Computed values

Q: What does r²SCAN give for IrO2F2 (Cc, #9)?
A: The mean atomic volume is 12 A^3/atom.

Q: What does r2SCAN+rVV10 give for PaOF3 (Pnma, #62)?
A: The mean atomic volume is 16 A^3/atom.

Task: estimate the GGA-PBE result for the iron tin selenide FeSnSe2 (P-3m1, #164).
Answer: mean atomic volume 28 A^3/atom

Q: What does r2SCAN+U give for Ca2MnTiO6 (P21/c)?
A: The mean atomic volume is 11 A^3/atom.